Calculations on a Ga atom (bonded to 5 O; to 4 O without the defect; 2.76 Å from the defect) at an O vacancy holding one H (charge -1; as H on metal; the missing O was bonded to 2 In and 1 Zn; nearest metals In at 1.5 Å, In at 1.8 Å, Zn at 2.1 Å, Ga at 3.3 Å and Zn at 3.5 Å) in low-density a-InGaZnO4 (ρ = 5.24 g/cm³) with r2SCAN (remark: such values missed their lab check; a learned potential made the glass; it may ionize in a larger cell; metals trap two of the electrons, and in HSE06 such forms are almost never as stable as charge +1) yield a quadrupole coupling C_Q of ⁷¹Ga of -21.9 MHz and a field-gradient asymmetry η of 0.47. With r2SCAN, we obtain for a Ga atom (bonded to 5 O; to 6 O without the defect; 2.18 Å from the defect) at an O vacancy holding one H (charge -1; as H on metal; the missing O was bonded to 1 In, 1 Ga and 2 Zn; nearest metals Zn at 1.9 Å, Zn at 2.0 Å, Ga at 2.2 Å, In at 2.2 Å and Ga at 3.4 Å) in amorphous multicomponent oxide with In, Ga and Zn cations in a mole ratio of 1:4:1 (remark: such values missed their lab check; a learned potential made the glass; metals trap two of the electrons, and in HSE06 such forms are almost never as stable as charge +1; includes a lasting rearrangement of the glass) a quadrupole coupling C_Q of ⁷¹Ga of 18.7 MHz and a field-gradient asymmetry η of 0.56. Calculations on a Ga atom (bonded to 5 O at 1.78 to 2.31 Å) in amorphous Ga2O3 (defect-free, quenched sample 5) with HSE06 on r2SCAN geometries (remark: such values missed their lab check; a learned potential made the glass) yield a quadrupole coupling C_Q of ⁷¹Ga of -28.8 MHz. Calculations on a Ga atom (bonded to 4 O at 1.83 to 1.92 Å) (the lower in coupling of 2 such) in amorphous Ga-Zn-O with Ga:Zn = 1:1 (melt-quench model no. 5, without defects) with r2SCAN (remark: such values missed their lab check; a learned potential made the glass) yield a quadrupole coupling C_Q of ⁷¹Ga of 12.9 MHz and a field-gradient asymmetry η of 0.52. Calculations on a Ga atom (bonded to 4 O at 1.83 to 1.85 Å) in amorphous Ga-Zn-O with Ga:Zn = 2:1 (melt-quench model no. 8, without defects) with r2SCAN (remark: such values missed their lab check; a learned potential made the glass) yield a quadrupole coupling C_Q of ⁷¹Ga of 10.4 MHz and a field-gradient asymmetry η of 0.68. With r2SCAN, we obtain for a Ga atom (bonded to 4 O; to 5 O without the defect; 3.60 Å from the defect) at an O vacancy (charge +2; the missing O was bonded to 1 In and 2 Ga; nearest metals In at 1.9 Å, Ga at 2.2 Å, Ga at 2.7 Å, Ga at 3.4 Å and Ga at 3.5 Å) in amorphous multicomponent oxide with In, Ga and Zn cations in a mole ratio of 3:2:1 (remark: such values missed their lab check; a learned potential made the glass; includes a lasting rearrangement of the glass) a quadrupole coupling C_Q of ⁷¹Ga of -24.1 MHz and a field-gradient asymmetry η of 0.37. With HSE06 on r2SCAN geometries, we obtain for a Ga atom (bonded to 4 O at 1.84 to 1.91 Å) in amorphous multicomponent oxide with In, Ga and Zn cations in a mole ratio of 2:3:1 (melt-quench model no. 7, without defects) (remark: such values missed their lab check; a learned potential made the glass; the sign means little, as η is near 1) a quadrupole coupling C_Q of ⁷¹Ga of -18.7 MHz. With HSE06 on r2SCAN geometries, we obtain for a Ga atom (bonded to 5 O at 1.88 to 2.04 Å) in amorphous Ga-Zn-O with Ga:Zn = 5:1 (melt-quench model no. 5, without defects) (remark: such values missed their lab check; a learned potential made the glass) a quadrupole coupling C_Q of ⁷¹Ga of 14.3 MHz. With r2SCAN, we obtain for a Ga atom (bonded to 4 O; 2.35 Å from the defect) at an O vacancy (charge 0; the missing O was bonded to 3 Ga; nearest metals Ga at 1.4 Å, Ga at 1.9 Å, Ga at 2.3 Å, In at 3.4 Å and Ga at 3.7 Å) in amorphous In-Ga-O with In:Ga = 1:1 (remark: such values missed their lab check; a learned potential made the glass) a quadrupole coupling C_Q of ⁷¹Ga of 18.4 MHz and a field-gradient asymmetry η of 0.62. With LAK on r2SCAN geometries, we obtain for a Ga atom (bonded to 4 O; 3.26 Å from the defect) at an O vacancy holding one H (charge -1; as H on metal; the missing O was bonded to 2 In and 2 Zn; nearest metals Zn at 1.7 Å, Zn at 1.9 Å, In at 2.4 Å, Zn at 2.5 Å and Ga at 3.2 Å) in amorphous multicomponent oxide with In, Ga and Zn cations in a mole ratio of 3:1:1 (remark: such values missed their lab check; a learned potential made the glass; it may ionize in a larger cell; metals trap two of the electrons, and in HSE06 such forms are almost never as stable as charge +1; includes a lasting rearrangement of the glass) a quadrupole coupling C_Q of ⁷¹Ga of 23.4 MHz. Calculations on a Ga atom (bonded to 5 O at 1.82 to 2.03 Å) in amorphous In-Ga-O with In:Ga = 1:5 (melt-quench model no. 5, without defects) with HSE06 on r2SCAN geometries (remark: such values missed their lab check; a learned potential made the glass) yield a quadrupole coupling C_Q of ⁷¹Ga of -12.6 MHz. Calculations on a Ga atom (bonded to 4 O; 3.96 Å from the defect) at an O vacancy (charge +2; the missing O was bonded to 1 In and 2 Ga; nearest metals In at 2.4 Å, Ga at 2.5 Å, Ga at 2.6 Å, Ga at 2.8 Å and Ga at 3.2 Å) in amorphous In-Ga-O with In:Ga = 1:2 with HSE06 on r2SCAN geometries (remark: such values missed their lab check; a learned potential made the glass; includes a lasting rearrangement of the glass) yield a quadrupole coupling C_Q of ⁷¹Ga of 18.7 MHz. With r2SCAN, we obtain for a Ga atom (bonded to 4 O; 3.28 Å from the defect) at interstitial H (charge +1; as a hydroxyl; nearest metals Ga at 2.3 Å, Ga at 2.4 Å, In at 2.8 Å, Ga at 2.9 Å and In at 3.0 Å) in amorphous multicomponent oxide with In, Ga and Zn cations in a mole ratio of 1:2:1 (remark: such values missed their lab check; a learned potential made the glass; includes a lasting rearrangement of the glass) a quadrupole coupling C_Q of ⁷¹Ga of 25.3 MHz and a field-gradient asymmetry η of 0.39. Calculations on a Ga atom (bonded to 5 O at 1.83 to 2.29 Å) in amorphous In-Ga-O with In:Ga = 2:1 (melt-quench model no. 5, without defects) with r2SCAN (remark: such values missed their lab check; a learned potential made the glass) yield a quadrupole coupling C_Q of ⁷¹Ga of 14.9 MHz and a field-gradient asymmetry η of 0.79. With r2SCAN, we obtain for a Ga atom (bonded to 5 O; to 4 O without the defect; 3.83 Å from the defect) at an O vacancy with one H 2.5 Å away (charge -1; as H on metal; the missing O was bonded to 1 Ga and 3 Zn; the metals nearest to the vacant site are Ga at 1.6 Å, Zn at 1.6 Å, Zn at 1.7 Å, Zn at 2.5 Å and Ga at 3.2 Å) in amorphous Ga-Zn oxide (Ga:Zn = 1:5) (remark: such values missed their lab check; a learned potential made the glass; metals trap two of the electrons, and in HSE06 such forms are almost never as stable as charge +1; the sign means little, as η is near 1) a quadrupole coupling C_Q of ⁷¹Ga of -6.5 MHz and a field-gradient asymmetry η of 0.97. Calculations on a Ga atom (bonded to 5 O; 3.72 Å from the defect) at interstitial H (charge +1; as a hydroxyl; nearest metals In at 2.7 Å, In at 2.7 Å, In at 2.8 Å, Ga at 3.1 Å and In at 3.5 Å) in amorphous In-Ga-O with In:Ga = 3:1 with HSE06 on r2SCAN geometries (remark: such values missed their lab check; a learned potential made the glass) yield a quadrupole coupling C_Q of ⁷¹Ga of 20.0 MHz. Calculations on a Ga atom (bonded to 4 O at 1.82 to 1.88 Å) in amorphous In-Ga-Zn oxide (In:Ga:Zn = 2:1:3) (defect-free, quenched sample 7) with HSE06 on r2SCAN geometries (remark: such values missed their lab check; a learned potential made the glass) yield a quadrupole coupling C_Q of ⁷¹Ga of -6.7 MHz. Calculations on a Ga atom (bonded to 4 O; 1.60 Å from the defect) at an O vacancy (charge +2; the missing O was bonded to 2 Ga and 1 Zn; nearest metals Ga at 1.6 Å, Ga at 2.0 Å, Zn at 2.4 Å, Ga at 3.3 Å and Zn at 3.3 Å) in amorphous multicomponent oxide with In, Ga and Zn cations in a mole ratio of 1:3:6 with HSE06 on r2SCAN geometries (remark: such values missed their lab check; a learned potential made the glass; includes a lasting rearrangement of the glass; the sign means little, as η is near 1) yield a quadrupole coupling C_Q of ⁷¹Ga of -14.4 MHz.